GeCP2H5I3 (Amm2), in the unit cell of SnCP2H5I3 / PBE / hole mass (harmonic mean over directions) 0.913 m_e
BaHI (P4/nmm), +1.12% shear strain between [100] and [001] / LDA (VWN) / hole mass (harmonic mean over directions) 0.654 m_e